Calculations on an F atom (bonded to C, and to Hf of the surface) of intact adsorbed CHF3 on fluorinated (-111) surface of monoclinic HfO2 with 18.3 F atoms per nm² (coverage 0.76 per nm²) with HSE06 ΔSCF on r2SCAN+rVV10 geometries (remark: its lab check passed, but had no case like this; the surface is metastable, as it has a lower form) yield a F 1s binding energy (referenced to the vacuum level of the adsorbate-free surface, calibrated to one measured line) of 694.21 eV.